Computed values

crystal & case & theory & remark & mixing energy relative to isostructural NiPS$_3$ and NiPSe$_3$ sheets [meV per atom] \\
\hline
Ni$_2$P$_2$Se$_5$S & free-standing 2D crystal & PBE & not the ground state; doubtful: the cell and its end members may not have kept one structure & 2.822 \\